non-crystalline HfO$_2$ with 6.7 surface OH groups per square nanometer, reaction PhPO3H2 → C6H6O3P* + H* (by O-H scission; PhPO3H2 = phenylphosphonic acid), supercell area 1.19 nm², p$_{gas}$ = 10 Pa by transition-state theory on HSE06-D3(BJ)//r2SCAN+rVV10 (remark: r2SCAN+rVV10 missed its lab check on sticking probabilities; no saddle was found; one patch of a glass that a learned potential made; the product can fall back, so it assumes a further step that takes 1 s) → log10 of net reaction events per site per second at 150 °C, disregarding competing reactions 4.3, log10 of net reaction events per site per second at 250 °C, disregarding competing reactions 4.3, log10 of net reaction events per site per second at 350 °C, disregarding competing reactions 4.1, log10 of net reaction events per site per second at 450 °C, disregarding competing reactions 1.8
breaking of the Si-C bond in a cluster model of SiC or SiCO, Si(CH$_2$SiH$_3$)(OH)$_2$-CH$_2$SiH$_3$, by H2O in the aqueous phase, direct reaction in pure water with 3 more waters included explicitly, no intermediate adduct by LC-ωPBE-D3(BJ)/SMD//B3LYP-D4 (remark: this method missed its lab check) → relative Gibbs energy of the pre-reactive complex (25 °C, separated reactants as zero) 9.2 kJ mol⁻¹, Gibbs energy of the transition state relative to the separated reactants (Si-O forms, Si-C breaks and 4 H transfers, 25 °C) 199.6 kJ/mol, ΔG$_{PC}$ relative to isolated reactants (T = 25 °C) -63.3 kJ mol⁻¹
Sc-substituted AlN in the layered hexagonal phase, kept flat, with Sc at 41.7% cation-site occupancy, +1% biaxial strain relative to the wurtzite phase's (0001) plane, one Al$_{28}$Sc$_{20}$N$_{48}$ SQS cell by HSE06 on r2SCAN+rVV10 geometries (remark: not checked against measurements) → energy above the wurtzite film 113.4 meV per formula unit
single molybdenum adatom on Cu(100) whose surface layer is a quarter Zr by r2SCAN+rVV10 (remark: this method missed its lab check on metal adatoms; functionals disagree on its spin; the added element's arrangement is assumed; one such structure, met by chance) → adsorption energy referenced to the free atom, for the incorporated or reconstructed state -5.200 eV
reaction Ti(N(CH3)2)2Cl2* + Si* → Ti(N(CH3)2)2Cl* + SiCl* on Si-terminated C54-TiSi2(111) by r2SCAN+rVV10//rev-vdW-DF2 (remark: this method puts whole depositions too far uphill; the surface itself rearranges) → energy change of the surface reaction, each species adsorbed on its own 0.57 eV
HF-induced splitting of SiH$_3$-SnH$_3$ (SiGeSn model cluster) at its Si–Sn bond under aqueous conditions, microsolvated by 3 extra waters, 1 mol/L etchant, associative route by ωB97M-V/SMD//B3LYP-D4 (remark: this method missed its lab check) → E$_{el}$(reactant complex) − E$_{el}$(separated reactants) -17.9 kJ mol⁻¹, electronic energy of the first saddle point (Si–F bond making with 2 H transfers) relative to the separated-reactant asymptote 23.6 kJ mol⁻¹, first-intermediate (adduct) electronic energy relative to the free reactants 19.1 kJ mol⁻¹, E$_{elec}$ rel. to isolated reactants (2nd intermediate, bond broken, new group on centre) 14.0 kJ mol⁻¹, electronic energy of TS3 (2 H transfers) relative to the separated reactants 26.9 kJ mol⁻¹, electronic energy of the product complex relative to the isolated reactants -78.1 kJ mol⁻¹
amorphous HfSiO4, one triplet O2 molecule, at one cell's bottleneck, in a ring of 3 Hf, 4 Si and 7 O atoms, centred 1.88 Å from the nearest atom of the undisturbed glass, closest contact O to O 2.37 Å by r2SCAN on r2SCAN+rVV10 geometries (remark: not checked against measurements; a learned potential made the glass; bonds of the glass change; the search can miss sites where the gas takes an electron or reacts; the energy may include a settling of the glass) → permeation barrier (highest point on the lowest-barrier path through the glass, relative to the free gas) 1.72 eV, migration energy E$_m$ (deepest site to the peak of the lowest-barrier path across the glass) 1.60 eV
a bilayer of α-In2Se3-type Ga2Se3 (fourfold side up) on α-In2Se3-type Ga2Se3 (fourfold side down) in AbBcA BaCcB stacking, sites lettered from the bottom, anions in capitals by optB86b-vdW (remark: not checked against measurements; sensitive to the choice of valence shells) → interlayer distance between facing atomic planes 3.104 Å
the reaction CH3CH2C(O)CHCHCHCH* → CH3CH2C(O)CHCHCCH* + H* on Mo(110) by harmonic transition-state theory on RPBE//rev-vdW-DF2 → lg(k$_{fwd}$/s⁻¹) at 200 °C 9.9, lg(k$_{fwd}$/s⁻¹) at 300 °C 10.5, lg(k$_{fwd}$/s⁻¹) at 400 °C 10.9, log10 of the reverse rate constant in s⁻¹ at 300 °C, per site at unit coverages 3.5
gaseous VO(OiPr), name: isopropoxooxovanadium by ωB97X-D3(BJ) → V Hirshfeld charge 0.66 e, partial charge (Hirshfeld) of the lone O on central V -0.44 e, sum of Hirshfeld atomic charges over the isopropoxido ligand -0.23 e, Hirshfeld N$_α$ − N$_β$ for the V atom 2.12, Hirshfeld spin population of the monatomic O ligand on the central V -0.13, Hirshfeld spin on the isopropoxo ligand 0.01
clean Pt(111), one impact of a neutral 4 eV Xe atom, 45° off-normal incidence, aimed along a line 1.08 Å from one top-layer Pt atom and 1.87 Å from another, substrate temperature 0 K, at the instant of maximum force on the projectile by RPBE on r2SCAN geometries (remark: not checked against measurements; one trajectory, not a mean) → potential energy change ΔE$_{pot}$ from the resting slab and far-off projectile 2.38 eV
reaction [Si(C$_2$H$_3$O$_2$)(OH)$_4$]⁻ + C$_2$H$_4$O$_2$ ⇌ [Si(C$_2$H$_3$O$_2$)$_2$(OH)$_3$]⁻ + H$_2$O in aqueous solution, ligand, in any protonation state: acetate by ωB97M-V/SMD//B3LYP-D4 with 12 explicit outer waters plus a DLPNO-CCSD(T) correction found without them (remark: not checked against measurements, and ωB97M-V/SMD's mean absolute error on binding constants is 1.8 log units) → log10 equilibrium constant (25 °C) 2.0
amorphous SiBCN with 8% H (modelled as Si28B24N54C8H10), reaction Si-C + H2 → Si-H + H-C of one molecule with one Si-C bond, at one 1.96 Å bond picked as typical, with the attacked Si bonded to 3 N and 1 C, and the leaving C to 1 B and 3 Si at angles of 80°, 108° and 134° to the bond by r2SCAN on r2SCAN+rVV10 geometries (remark: not checked against measurements; the glass is a bond-switching model; this glass's gap and easiest reactions may be those of defects) → energy of the pre-reaction complex relative to the gas-phase molecule and the bare glass 2.67 eV
Zn/Ti co-doped rocksalt AlN with 25% Zn and 25% Ti on the cation sites, 0 GPa, Al$_{24}$Zn$_{12}$Ti$_{12}$N$_{48}$ quasirandom supercell, single configuration by r2SCAN+rVV10 → effective number of nearest neighbors of N 5.7, average bond length l$_{av}$ of N 2.068 Å
GaEt3 adsorbed on bare TiN(111), ending in Ti, molecularly adsorbed at 1.08 per nm² by r2SCAN+rVV10 (remark: this method missed its lab check; the slab's magnetism is unchecked; the slab's magnetism is probably much exaggerated; at best metastable, as a reacted form is lower in r2SCAN+rVV10) → adsorption energy, defined as E(adsorbate/surface) − E(surface) − E(free adsorbate) -2.67 eV
gas-phase reaction TiCl3(NHEt) → TiCl3 + NHEt by ωB97M(2)//PBE0-D3(BJ) (remark: not checked against measurements) → bond dissociation enthalpy at 298 K 328.8 kJ mol⁻¹